First-principles data

| compound | symmetry | system | theory | remark | result |
|---|---|---|---|---|---|
| Mo5 Ta3 | No. 160 | neutral Ta on the Mo site (Ta_Mo) (site 1 of 5), 32-atom simulation cell, Ta-rich chemical potentials | r2SCAN+SOC | - | defect formation energy -0.54 eV |
| As2 Cs1 Cu2 Rb3 | No. 6 | - | HSE | - | lattice constant a 6.422 Å; lattice constant b 6.299 Å; lattice constant c 6.866 Å; β of the conventional cell 108.9 ° |
| Cd4 Ge1 P7 Sr6 | No. 1 | middle dopant–dopant configuration | HSE | doubtful: it includes the strain energy of another functional's geometry | interaction energy of the pair (negative for attraction) 0.671 eV |
| Mg5Ni | P4/mmm | (110) surface, 6.6 Å film | r²SCAN | doubtful | density of states within about 0.2 eV of the Fermi level 0.542 states/eV per atom |
| Cl4 Cu1 Li3 | No. 160 | - | RS-DDH | - | calculated widest gap near the Fermi level 5.294 eV; calculated gap between filled and empty levels 5.294 eV |
| Cr5 Mn1 Si2 | No. 115 | neutral Cr on the Si site (Cr_Si), supercell of 32 atoms | GGA-PBEsol | - | density of states within about 0.4 eV of the Fermi level 0.833 states/eV per atom |
| Ca2LaIr | Pnma | (110) surface, 8.9 Å film | SCAN+rVV10 | - | work function 2.87 eV |
| YZrN2 | P4/mmm | - | PET-OMat-S (machine-learned potential) | - | elastic constant C44 131.8 GPa; Poisson's ratio (Hill average) 0.208; longitudinal speed of sound in a polycrystal 7.589 km/s; transverse speed of sound in a polycrystal 4.606 km/s; elastic Debye temperature 640.2 K |
| Ni1 Pd1 Sn1 Zr1 | No. 216 | - | GGA-PBEsol | without LO-TO splitting | top optical phonon 175 cm⁻¹ |
| Ta1 W7 | No. 200 | - | r2SCAN+SOC | doubtful | density of states within about 0.4 eV of the Fermi level 0.464 states/eV per atom |
| Ag1 S1 Se1 Y1 | No. 166 | (10-11) facet, 11.2 Å thick film | PET-MAD-S 1.6 (machine-learned potential) | - | surface energy 0.82 J/m² |
| Pt3Au2Cu4 | C2/m | neutral Pt vacancy (next to 3 Au, 6 Cu and 3 Pt), 36-atom cell, from the pure elements | GGA-PBEsol | - | defect formation energy 1.14 eV |
| H1 Se2 Y1 | - | neutral Y vacancy defect (Vac_Y) in a sheet, supercell of 32 atoms | HSEsol | doubtful | electron affinity 5.07 eV |
| Al1 As4 Ga2 In1 | No. 25 | Si on the Ga site (Si_Ga) (site 1 of 2), 1 in every 8 substituted | GGA-PBEsol | doubtful | substitution energy 1.23 eV |
| Au1 Ba1 Sc1 Se3 | No. 11 | (010) facet, 6.1 Å thick film | LDA | doubtful: it includes the strain energy of another functional's geometry | surface energy 0.71 J/m² |
| CuPtBiS3 | P212121 | Se substituting for S (next to 1 Cu and 2 Pt), 1 in 24 | r²SCAN | - | lattice constant a 4.958 Å; lattice constant b 7.761 Å; lattice constant c 12.68 Å; mean distance from the doped site to its 3 nearest neighbours 2.438 Å; change in volume per atom 0.507 % |
| Hf3 N6 Ta1 Ti2 | No. 12 | (010) facet, 9.3 Å thick film | HISS | - | work function 2.81 eV |
| MgAuCu2 | P4/mmm | neutral Mg vacancy, 32-atom cell, from the pure elements | AM05 | doubtful: it includes the strain energy of another functional's geometry | defect formation energy 2.25 eV |
| In1 Mg1 Sc1 Zn1 | No. 216 | - | GGA-PBEsol | without LO-TO splitting | top optical phonon 221 cm⁻¹ |
| Au4 Pd3 Y1 | No. 139 | - | r²SCAN | - | volume 17.5 Å³ per atom |
| Ru3Rh3Co | R3m | (11-20) surface, 4.0 Å film | SOGGA | - | density of states within about 0.2 eV of the Fermi level 1.517 states/eV per atom; spin polarisation near the Fermi level -2.08 %; largest spin moment on one atom 1.942 μB |
| CuZnAs | Cmc21 | - | r²SCAN | - | lattice constant a 4.146 Å; lattice constant b 7.181 Å; lattice constant c 7.148 Å |
| Ga6P5Sb | Cm | Pb substituting for Ga (site 1 of 4), 1 in 18 | GGA-PBEsol | - | substitution energy 1.53 eV |
| Sr8AuAs5 | I-4 | neutral As vacancy (site 2 of 2), 28-atom cell | GGA-PBEsol | - | net spin moment of the cell 1 μB; largest spin moment on one atom 0.082 μB |